DFT results

Task: estimate the BEEF-vdW result for hexagonal Ge2Sb2Te5 (+3% shear, axes [1-100] and [0001]) (remark: doubtful: the k-mesh, or the interpolation on it, may be too coarse).
Answer: D(E) averaged from about 0.2 eV below to about 0.2 eV above EF 0.134 states/eV per atom

Q: What does r²SCAN give for HfCo4Ge3 [#139] (remark: doubtful: it relaxed to a cell whose proportions differ from the given one's by over 8%)?
A: The D(E) averaged from about 0.2 eV below to about 0.2 eV above EF is 0.288 states/eV per atom, the spin polarisation in the vicinity of the Fermi level is 64.41 %, the G_VRH is 23.85 GPa, the Young's modulus (Voigt–Reuss–Hill average) is 68.50 GPa, the stiffness matrix element C11 is 247.4 GPa and the stiffness matrix element C12 is 143.8 GPa.

Task: estimate the MS-PBEl result for NpIr2Si2 [#129] (+1.5% strain applied along the [001] axis) (remark: not the ground state).
Answer: D(E) averaged from about 0.2 eV below to about 0.2 eV above EF 0.995 states/eV per atom, spin polarisation in the vicinity of the Fermi level 52.80 %, largest local spin magnetic moment μ_spin 3.422 μB, strain-induced change in total energy 2.354 meV/atom and uniaxial stress (+ tensile, − compressive) 3.070 GPa

Task: estimate the LDA result for Ni3AgIn4 [Im-3m] (+0.75% shear strain between [001] and [110]).
Answer: D(E) averaged from about 0.2 eV below to about 0.2 eV above EF 0.393 states/eV per atom

Task: estimate the rMS-RPBEl result for Ti2Zn3Rh3 [#166].
Answer: D(E) averaged from about 0.2 eV below to about 0.2 eV above EF 1.018 states/eV per atom

Q: What does PBEsol give for Ru3Pt [#139] (constrained to the Co3Pt lattice)?
A: The D(E) averaged from about 0.2 eV below to about 0.2 eV above EF is 0.776 states/eV per atom.

Task: estimate the TPSS result for HfTiV2N4 [#25] (-1.6% strain applied along the [001] axis).
Answer: D(E) averaged from about 0.2 eV below to about 0.2 eV above EF 0.609 states/eV per atom

Q: What does MS-B86bl give for rutile VO2 [P42/mnm] (+3.38% shear strain between [110] and [001])?
A: The D(E) averaged from about 0.2 eV below to about 0.2 eV above EF is 0.437 states/eV per atom, the spin polarisation in the vicinity of the Fermi level is 100 % and the largest local spin magnetic moment μ_spin is 1.125 μB.

Q: What does PBEsol give for MgAg6Al [#123]?
A: The D(E) averaged from about 0.2 eV below to about 0.2 eV above EF is 0.292 states/eV per atom.

Q: What does r²SCAN give for Sc2InTe [P63/mmc]?
A: The D(E) averaged from about 0.2 eV below to about 0.2 eV above EF is 0.604 states/eV per atom, the G_VRH is 30.65 GPa, the Young's modulus (Voigt–Reuss–Hill average) is 78.90 GPa, the stiffness matrix element C11 is 83.34 GPa, the stiffness matrix element C12 is 37.93 GPa and the stiffness matrix element C13 is 56.59 GPa.

Task: estimate the LDA result for CrN [#194] (-3% strain applied along the [1-100] axis).
Answer: D(E) averaged from about 0.2 eV below to about 0.2 eV above EF 0.672 states/eV per atom

Task: estimate the HSE06 result for NbMoCu3Al3 [#25] (uniaxial [001] strain of +2.4%, laterally clamped).
Answer: D(E) averaged from about 0.2 eV below to about 0.2 eV above EF 0.358 states/eV per atom